Computed values

According to r²SCAN+rVV10, SeEt2 adsorbed on bare Cu(111) (intact molecule, surface coverage 1.14 nm^-2) has a slab deformation energy of 0.06 eV, a ΔE_def of the adsorbate of 0.07 eV, an interaction energy between the distorted adsorbate and distorted surface of -1.39 eV and a nonlocal dispersion contribution to the adsorption energy of -0.51 eV.

At the r²SCAN+rVV10 level, dicobalt hexacarbonyl tert-butylacetylene adsorbed on hydroxylated α-Al2O3(0001), with 15.3 bridging OH per nm² (coverage 0.73 per nm², intact) shows a slab deformation energy of 0.04 eV, a ΔE_def of the adsorbate of 0.05 eV, an interaction energy between the distorted adsorbate and distorted surface of -1.12 eV and a nonlocal dispersion contribution to the adsorption energy of -0.69 eV.

At the r²SCAN+rVV10 level, NH3 on clean MgO(100) (intact molecule, surface coverage 0.71 nm^-2) shows a slab deformation energy of 0.09 eV, a ΔE_def of the adsorbate of 0.00 eV, an interaction energy between the distorted adsorbate and distorted surface of -0.76 eV, a nonlocal dispersion contribution to the adsorption energy of -0.11 eV, a change in zero-point energy upon adsorption of 0.08 eV and a highest-frequency harmonic mode of the adsorbate of 3592 1/cm.

According to r²SCAN+rVV10, ZrCp(NMe2)3 adsorbed on bare α-quartz SiO2(0001), closed by siloxane bridges (intact molecule, surface coverage 0.70 nm^-2) has a slab deformation energy of 0.01 eV, a ΔE_def of the adsorbate of 0.06 eV, an interaction energy between the distorted adsorbate and distorted surface of -0.71 eV and a nonlocal dispersion contribution to the adsorption energy of -0.55 eV.

According to r²SCAN+rVV10, SiH3(NiPr2)/Pt(111), clean surface (intact molecule, surface coverage 0.94 nm^-2) (remark: at best metastable, as a reacted form is lower in r2SCAN+rVV10) has a slab deformation energy of 0.00 eV, a ΔE_def of the adsorbate of 0.03 eV, an interaction energy between the distorted adsorbate and distorted surface of -1.05 eV and a nonlocal dispersion contribution to the adsorption energy of -0.66 eV.

At the r²SCAN+rVV10 level, Ta(NtBu)(NEt2)3 adsorbed on Ru(0001), with a full layer of H in fcc hollows (coverage 0.63 per nm², intact) (remark: at best metastable, as a reacted form is lower in r2SCAN+rVV10) shows a slab deformation energy of 0.01 eV, a ΔE_def of the adsorbate of 0.06 eV, an interaction energy between the distorted adsorbate and distorted surface of -1.33 eV and a nonlocal dispersion contribution to the adsorption energy of -1.09 eV.

According to r²SCAN+rVV10, AlMe3 adsorbed on AlN(10-10), with one OH on each top Al and one H on each top N (intact molecule, surface coverage 1.08 nm^-2) (remark: the surface is metastable, as it has a lower form) has a slab deformation energy of 0.35 eV, a ΔE_def of the adsorbate of 0.38 eV, an interaction energy between the distorted adsorbate and distorted surface of -2.19 eV and a nonlocal dispersion contribution to the adsorption energy of -0.34 eV.

At the r²SCAN+rVV10 level, HfCl4 adsorbed on bare monoclinic WO3(001) (coverage 0.92 per nm², intact) shows a slab deformation energy of 0.98 eV, a ΔE_def of the adsorbate of 0.79 eV, an interaction energy between the distorted adsorbate and distorted surface of -3.36 eV, a nonlocal dispersion contribution to the adsorption energy of -0.60 eV, a change in zero-point energy upon adsorption of 0.03 eV and a highest-frequency harmonic mode of the adsorbate of 384 1/cm.